DFT results

At the r2SCAN level, rhombohedral Pd8AuSn6 (R-3, No. 148) shows a width of hyperbolic range of 0.00 eV and a mean interband ε2 from 800 to 2500 nm of 35.

According to r²SCAN+rVV10, SrNb3Se6 (P63/mcm) has a width of hyperbolic range of 0.08 eV and a mean interband ε2 from 800 to 2500 nm of 0.04.

At the r²SCAN+rVV10 level, monoclinic Ba2AuZnN (P2_1/m, No. 11) shows a width of hyperbolic range of 0.00 eV and a mean interband ε2 from 800 to 2500 nm of 13.

At the r2SCAN level, orthorhombic Mg5Pd6Al (Immm, No. 71) shows a width of hyperbolic range of 0.00 eV and a mean interband ε2 from 800 to 2500 nm of 11.

According to r2SCAN, monoclinic SrCu2In2 (C2/m, No. 12) has a width of hyperbolic range of 0.00 eV and a mean interband ε2 from 800 to 2500 nm of 27.

According to r2SCAN, orthorhombic CaAu2Zn10 (Fmmm, No. 69) has a width of hyperbolic range of 0.00 eV and a mean interband ε2 from 800 to 2500 nm of 64.

According to r2SCAN, tetragonal LaRhSbO (P4/nmm, No. 129) has a width of hyperbolic range of 0.44 eV and a mean interband ε2 from 800 to 2500 nm of 6.8.

According to r2SCAN, Ba5CaMg6 (Immm) has a width of hyperbolic range of 0.00 eV and a mean interband ε2 from 800 to 2500 nm of 23.

At the r2SCAN level, orthorhombic Ca6Au5Ge (Cmmm, No. 65) shows a width of hyperbolic range of 0.00 eV and a mean interband ε2 from 800 to 2500 nm of 41.

At the r2SCAN level, RhAg2Zn5 (I4/mmm) shows a width of hyperbolic range of 0.00 eV and a mean interband ε2 from 800 to 2500 nm of 30.

At the r2SCAN level, tetragonal Mg3In12Sn (P4/mmm, No. 123) shows a width of hyperbolic range of 0.00 eV and a mean interband ε2 from 800 to 2500 nm of 99.

According to r2SCAN, tetragonal Pt7SnGe2 (I4/mmm, No. 139) has a width of hyperbolic range of 0.00 eV and a mean interband ε2 from 800 to 2500 nm of 35.